Calculated properties

SiBr4 (P2_1/c) by r²SCAN+D3(BJ) → shortest Br–neighbor distance in the first coordination shell 2.192 Å, longest Br bond length in the first coordination shell 2.196 Å
SnBr4 (P2_1/c) by r²SCAN+D3(BJ) → shortest Br–neighbor distance in the first coordination shell 2.452 Å, longest Br bond length in the first coordination shell 2.457 Å
Li4Cl3Br (C2/m) by PBEsol → shortest Br–neighbor distance in the first coordination shell 2.637 Å, longest Br bond length in the first coordination shell 2.648 Å
PtBrCl (Cc) by rev-vdW-DF2 → shortest Br–neighbor distance in the first coordination shell 2.437 Å, longest Br bond length in the first coordination shell 2.437 Å